First-principles data

We ran r²SCAN on Hf6NiAs2 (space group P-62m) and found that its total DOS at the Fermi energy calculated with SOC is 0.58 per eV per atom.